First-principles data

* C6H6IP (P21/m), under uniaxial strain of -0.8% in the [010] direction: r²SCAN+D3(BJ) V/N 13.3 A^3/atom